Simulation summary

Task: estimate the DFT-r2SCAN result for Pd at the Σ9 (221)[1-10] symmetric tilt grain boundary in bcc Mo (substituting on the most open Mo site, one solute atom per 0.89 nm²) (remark: this method missed its lab check).
Answer: solute binding energy relative to a substitutional site in bulk Mo, negative if bound -0.83 eV

Q: What does DFT-r2SCAN give for Sb at the coincidence interface of Mo(110) with bcc Ta(110) (substituting on the most compressed Mo site, one solute atom per 0.63 nm², matched at 9:8 surface cells, rotated by 19.5°, Ta strained by 1.1% and 1.1%) (remark: not checked against measurements; an idealized interface, with no sites tried inside the Ta; an atom of the conductor has entered the other material)?
A: The solute binding energy relative to a substitutional site in bulk Mo, negative if bound is 0.01 eV.

Q: What does r²SCAN+rVV10 give for interfacial Ti in the Mo(110)/two-layer graphene coincidence supercell (most compressed Mo lattice site, one substitutional solute per 1.12 nm² of interface, 16:22 surface-cell coincidence, 6.2° rotation between lattices, graphene strain -0.1% / -2.6%) (remark: not checked against measurements; an idealized interface, with no sites tried inside the graphene)?
A: The solute binding energy relative to a substitutional site in bulk Mo, negative if bound is -0.54 eV.

Q: What does DFT-r2SCAN give for Mn segregant at the N-terminated Mo(110)/WC-type TaN(0001) coincidence interface (area per solute 1.05 nm², supercell with 15:14 surface cells, rotation angle 0.4°, in-plane strains in TaN of 1.4% and -0.7%) (remark: not checked against measurements; an idealized interface, with no sites tried inside the TaN)?
A: The ΔE_seg for the most stable segregation site, bulk Mo substitutional reference (negative = attractive) is -0.34 eV.

Task: estimate the DFT-PBEsol result for yttrium segregated at the Mo(110)∥TiN(001) coincidence interface (area per solute 0.84 nm², supercell with 12:10 surface cells, rotation angle 26.2°, in-plane strains in TiN of -1.9% and -4.1%) (remark: not checked against measurements; an idealized interface, with no sites tried inside the TiN).
Answer: ΔE_seg for the most stable segregation site, bulk Mo substitutional reference (negative = attractive) -1.64 eV